{"formula": "Au4Pd3Sc2", "sg": "C2/m, no. 12", "xc": "HSE06 hybrid DFT", "energy of formation [eV/atom]": -0.77}